ScPt2Zn(3 3 1) (space group Fm-3m, cubic) was studied in r²SCAN, where its surface formation energy equals 1.44 J m-2.
Within r²SCAN, Pd4Bi(20-25) (space group R-3m, rhombohedral) is found to have a surface formation energy of 1.06 J m-2.
ZnAl3GeN5(0 0 1) (space group P2_1, monoclinic) was studied in r²SCAN, where its surface formation energy equals 2.00 J m-2.
Hf2Sb(0 0 1) (space group P4/nmm, tetragonal) was studied in GGA-PBEsol, where its surface formation energy equals 1.48 J m-2.
Within r2SCAN+rVV10, BaMg2AlSb3(0 0 1) (space group C2/m, monoclinic) is found to have a surface formation energy of 0.54 J m-2.
Within r2SCAN+rVV10, ordered In0.5Al0.5Sb(0 1 0) (space group Pna2_1, orthorhombic) is found to have a surface formation energy of 0.59 J m-2.
Zr2VRe3(10-17) (space group R-3m, rhombohedral) was studied in r²SCAN, where its surface formation energy equals 3.00 J m-2.
Within r²SCAN, La13Ir3O24(3-2-12) (space group R-3, rhombohedral) is found to have a surface formation energy of 0.93 J m-2.
Within r²SCAN, the (11-20) surface of wurtzite CuI (space group P63mc) is found to have a surface formation energy of 0.13 J m-2.
Ba13Au14As14(2-1-11) (space group P-3, trigonal) was studied in r²SCAN, where its surface formation energy equals 0.63 J m-2.
Within r²SCAN, SrInNb2O6(3 1 1) (space group Fm-3m, cubic) is found to have a surface formation energy of 0.90 J m-2.
LiZnBe3AsTe3(0001) (space group P3m1, trigonal) was studied in r²SCAN (remark: may be polar), where its surface formation energy equals 0.65 J m-2.
Within r2SCAN+rVV10, Na2LaInPb4(1 1 4) (space group I4/mmm, tetragonal) is found to have a surface formation energy of 0.56 J m-2.
LaCu3(0 1 0) (space group Immm, orthorhombic) was studied in r2SCAN+rVV10, where its surface formation energy equals 1.25 J m-2.
Within r²SCAN, the (011) surface of Er2Pt9Ga3 (space group C2/c) is found to have a surface formation energy of 1.66 J m-2.
Within r²SCAN, the (3 3 1) facet of Rb(As4O6)(BF4) (space group F-43m, cubic) (remark: perhaps lowered by a distortion) is found to have a surface formation energy of 0.04 J m-2.